DFT results

Formula  Case  Theory  Remark  Result
missing O atom with S added, near the boundary of amorphous Al2O3 on amorphous InGaZnO4  1.2 Å deep in a-Al2O3, measured from interface 1  HSE06  one site in one model; includes a wider rearrangement of the stack; a lower structure may be missing; not checked against measurements  binding energy (positive if bound) relative to a free S atom (charge +2 before and after) 0.01 eV; binding energy (positive if bound) relative to a free S atom (Fermi level at the VBM of amorphous InGaZnO4) 0.01 eV; binding energy (positive if bound) relative to a free S atom (Fermi level at mid-gap of amorphous InGaZnO4) 0.28 eV; binding energy (positive if bound) relative to a free S atom (Fermi level at the CBM of amorphous InGaZnO4) 2.90 eV
V_O with added S near the a-SiO2/a-InGaZnO4 interface (model 2)  0.5 Å deep in a-InGaZnO4, measured from interface 2  r2SCAN  one site in one model; the defect moves or rebonds away from this site; a lower structure may be missing; not checked against measurements  binding energy (positive if bound) relative to a free S atom (Fermi level at the VBM of amorphous InGaZnO4) 0.08 eV; binding energy (positive if bound) relative to a free S atom (Fermi level at mid-gap of amorphous InGaZnO4) 1.59 eV; binding energy (positive if bound) relative to a free S atom (Fermi level at the CBM of amorphous InGaZnO4) 3.10 eV